rhombohedral GdAgO2 [R-3m]; DFT-PBEsol; atomic volume 16.8 Å3/atom
PtGeSi [Imm2]; OFR2; atomic volume 16.1 Å3/atom
InGaAsBi [I212121]; DFT-PBEsol; atomic volume 29.7 Å3/atom
monoclinic MgZn4Se4Te [Cm]; DFT (LDA); atomic volume 23.7 Å3/atom
Cs3RbPd2H8 [P-4]; DFT-r2SCAN; atomic volume 23.7 Å3/atom
rhombohedral Si5GeSn4 [R3m]; rev-vdW-DF2; atomic volume 26.9 Å3/atom
Sr2Ir2AlSi [P4mm], -3% biaxial strain in the (001) plane; HSE12; atomic volume 24.3 Å3/atom
tetragonal LaYRu2Si2 [P4mm]; PET-OMat-S (machine-learned potential); atomic volume 20.6 Å3/atom